r2SCAN+U run on Mg₅Ti₁₃O₃₀ [Cm] finished: hole mass (at 20° from [101]) = 6.1 m_e, hole mass (along b) = 21 m_e
r²SCAN run on AgAsSeS [Pm] finished: field gradient Vzz (Ag) = 3.32 ×10²¹ V/m², field gradient's asymmetry (Ag) = 0.81, field gradient Vzz (As) = -14.7 ×10²¹ V/m², field gradient's asymmetry (As) = 0.16, quadrupole coupling size (As) = 111 MHz, highest NQR line (As) = 55.6 MHz
r²SCAN run on Ba₄GaO [P2₁/m] finished: field gradient Vzz (Ga) = -4.73 ×10²¹ V/m², field gradient's asymmetry (Ga) = 0.42, quadrupole coupling size (Ga) = 19.5 MHz, highest NQR line (Ga) = 10.1 MHz, field gradient Vzz (O) = 1.69 ×10²¹ V/m², field gradient's asymmetry (O) = 0.90
r²SCAN run on Ti₅Ru₆Sn [Immm] finished: elastic constant (C11) = 381 GPa, elastic constant (C12) = 131 GPa, elastic constant (C13) = 173 GPa, elastic constant (C22) = 425 GPa, elastic constant (C23) = 128 GPa, elastic constant (C33) = 379 GPa
r²SCAN run on HfMn₁₂ [C2] finished: field gradient Vzz (Hf) = 3.88 ×10²¹ V/m², field gradient's asymmetry (Hf) = 0.85, quadrupole coupling size (Hf) = 316 MHz, highest NQR line (Hf) = 62.5 MHz
r²SCAN run on lanthanum (La) [P6/mmm] finished: formation energy = 0.0 eV/atom
r²SCAN run on CoHf2N2 [I4/mmm] finished: nearest neighbours (Co–N) = 1.96 Å, nearest neighbours (Hf–N) = 2.24 Å
r²SCAN run on MgNbIrCu [F-43m] finished: site moments (Nb) = 0.07 μB
r2SCAN+rVV10 run on Cs₂ReI₄Cl₂ [C2/m] finished: formation energy = -1.1 eV/atom
r²SCAN run on Pd₅AgZn₄ [P4/mmm] finished: mean Bader basin volume (Pd) = 16.6 Å³, mean Bader basin volume (Ag) = 16.1 Å³, mean Bader basin volume (Zn) = 11.1 Å³
r²SCAN run on RuAs₄ [P-1] finished: formation energy = -0.2 eV/atom
r²SCAN run on La2PtZn4Ge3 [P-4m2] finished: mean Bader basin volume (La) = 22.2 Å³, mean Bader basin volume (Pt) = 24.0 Å³, mean Bader basin volume (Zn) = 14.9 Å³, mean Bader basin volume (Ge) = 22.0 Å³